copper (Fm-3m), migration of the I interstitial, at rest I takes a site of Cu and pushes that atom out, at the highest saddle for diffusion in three dimensions, I next to 8 Cu, host Cu displaced off the lattice sites by r2SCAN => lower I vibrational frequency ħω normal to the jump path in a rigid host lattice 21 meV, higher vibrational energy ħω of I perpendicular to the migration path (host atoms fixed) 21 meV
monoclinic zirconia, C at the O position (C$_\text{O}$), substitutional on Wyckoff letter e (multiplicity 4), CN(Zr) = 3, CN(O) = 1, overall mean neighbour distance 2.21 Å by DD-RSH-CAM => charge-state transition level (-/2-) referenced to the VBM 4.04 eV, charge-state transition level (-/2-) under the CBM 2.25 eV
As1 Ga2 Rh5 (Pbam), structure optimized with r2SCAN, axes chosen so that b > a > c by r2SCAN => a-axis ρ₀λ figure of merit in the constant-mean-free-path approximation 19.1 ×10⁻¹⁶ Ω m², ρ₀λ product along b (constant mean free path approximation) 21.2 ×10⁻¹⁶ Ω m², (ρ₀λ)_c, constant mean free path 14.3 ×10⁻¹⁶ Ω m², ρ$_{0λ}$ from the directionally averaged conductivity in the constant-mean-free-path approximation 17.7 ×10⁻¹⁶ Ω m²
isolated system of one neutral neon atom and one neutral hafnium atom, lowest electronic state obtained, classical binary collision, repulsive part of the potential only, energy in the centre-of-mass frame by scalar-relativistic r2SCAN (remark: not checked against measurements) => σ$_m$ at 100 eV 3.25 Å², σ$_m$ at 300 eV 1.93 Å², σ$_m$ at 1000 eV 1.01 Å², σ$_m$ at 3000 eV 0.504 Å²